| Compound | Symmetry | System | Theory | Remark | Result |
|---|---|---|---|---|---|
| monoclinic HfO2 | - | H_i–Ta_Hf complex, overall spin moment 1 μB when the defect charge is -1, 2 μB when it is -2, metastable arrangement when it is -1 | DD-r2SCAN | the pair isn't bound at some charges; the host also self-traps holes; such values missed their lab check | PL FWHM (0 K, hole capture, initial charge -2) 0.53 eV |
| C | Fd-3m, #227 | H_i–Ge_C complex, N↑ − N↓ equivalent to 0 μB at q = +1 and 1 μB at q = 0 | DD-r2SCAN | it has rearranged away from the named sites; the pair isn't bound at some charges; such values missed their lab check | free-to-bound emission linewidth at 0 K (electron capture in charge state +1) 0.61 eV; PL FWHM (0 K, hole capture, initial charge 0) 0.18 eV |
| 4H-SiC | P63mc | S on C's site next to interstitial N, on the hexagonal site of C, net spin 1 μB at charge 0 and 0 μB at charge -1, in a metastable form at charge 0 | DD-r2SCAN | one charge is never the lowest (negative U); such values missed their lab check | free-to-bound emission linewidth at 0 K (electron capture in charge state 0) 0.52 eV; PL FWHM (0 K, hole capture, initial charge -1) 0.39 eV |
| MgO | - | Mn_Mg center, N↑ − N↓ equivalent to 3 μB at q = +2 and 4 μB at q = +1 | HISS | such values missed their lab check | free-to-bound emission linewidth at 0 K (electron capture in charge state +2) 0.87 eV |
| anatase (TiO2) | - | Al_Ti center, N↑ − N↓ equivalent to 2 μB at q = +1 and 1 μB at q = 0 | HISS | the same atoms are lower as another defect; such values missed their lab check | free-to-bound emission linewidth at 0 K (electron capture in charge state +1) 0.65 eV |
| ZnTe | - | Sn_Zn center, N↑ − N↓ equivalent to 1 μB at q = +1 and 0 μB at q = 0 | DFT-HSE06 | such values missed their lab check | free-to-bound emission linewidth at 0 K (electron capture in charge state +1) 0.15 eV; PL FWHM (0 K, hole capture, initial charge 0) 0.14 eV |
| ordered Hf0.5Zr0.5O2 | Pc, #7 | V_O–La_Zr complex, O site, CN = 1 Hf + 2 Zr, ⟨d⟩ = 2.11 Å, M = 0 μB (q = -1) and 1 μB (q = -2) | DD-r2SCAN | one charge is never the lowest (negative U); the host also self-traps holes; such values missed their lab check | PL FWHM (0 K, hole capture, initial charge -2) 0.50 eV |
| alpha-alumina | R3̄c, No. 167 | Bi-for-Al substitution, total magnetic moment 1 μB for q = +1 and 0 μB for q = 0 | DD-r2SCAN | such values missed their lab check | free-to-bound emission linewidth at 0 K (electron capture in charge state +1) 0.68 eV; PL FWHM (0 K, hole capture, initial charge 0) 0.63 eV |
| InGaZnO4 | P2/m, #10 | V_Ga–W_In complex, ordered cation arrangement, at the In site with 6 O nearest neighbours, mean distance 2.19 Å, net magnetization 1 μB in charge state +1 and 0 μB in charge state 0, metastable structure in charge state +1 | HISS | the same atoms are lower as another defect; such values missed their lab check | free-to-bound emission linewidth at 0 K (electron capture in charge state +1) 0.48 eV |
| monoclinic ZrO2 | P21/c, #14 | As_O center, O site with 3 Zr ligands, mean bond length 2.09 Å, net spin moment 0 μB when the charge is +1 and 1 μB when it is 0, metastable geometry at charge +1 | DFT-HSE06 | it has rearranged away from the named sites; one charge is never the lowest (negative U); the host also self-traps holes; such values missed their lab check | PL FWHM (0 K, hole capture, initial charge 0) 0.47 eV |
| CdTe | - | Mo_Cd center, N↑ − N↓ equivalent to 3 μB at q = +1 and 4 μB at q = 0 | DFT-HSE06 | such values missed their lab check | free-to-bound emission linewidth at 0 K (electron capture in charge state +1) 0.12 eV; PL FWHM (0 K, hole capture, initial charge 0) 0.13 eV |
| c-In2O3 | - | C_O center, N↑ − N↓ equivalent to 1 μB at q = +3 and 0 μB at q = +2 | DD-r2SCAN | it has rearranged away from the named sites; a lower state was found; one charge is never the lowest (negative U); the host also self-traps holes; such values missed their lab check | PL FWHM (0 K, hole capture, initial charge +2) 0.36 eV |
| AlN | - | Li_Al center, N↑ − N↓ equivalent to 1 μB at q = -1 and 0 μB at q = -2 | HISS | such values missed their lab check | free-to-bound emission linewidth at 0 K (electron capture in charge state -1) 0.65 eV; PL FWHM (0 K, hole capture, initial charge -2) 0.60 eV |
| GaAs | - | V_As–Sn_Ga complex, overall spin moment 1 μB when the defect charge is +1, 0 μB when it is 0, metastable arrangement when it is +1 | DFT-HSE06 | one charge is never the lowest (negative U); such values missed their lab check | free-to-bound emission linewidth at 0 K (electron capture in charge state +1) 0.13 eV |
| wurtzite ZnO | P63mc | Cu on Zn's site next to a vacancy of O, net spin 1 μB at charge +2 and 0 μB at charge +1 | DFT-HSE06 | such values missed their lab check | PL FWHM (0 K, hole capture, initial charge +1) 0.43 eV |
| zinc-blende Si0.5Ge0.5 | F-43m, #216 | O_i–V_Si complex, ordered alloy, total magnetic moment 0 μB for q = 0 and 1 μB for q = -1 | DD-r2SCAN | the same atoms are lower as another defect; such values missed their lab check | free-to-bound emission linewidth at 0 K (electron capture in charge state 0) 0.10 eV; PL FWHM (0 K, hole capture, initial charge -1) 0.08 eV |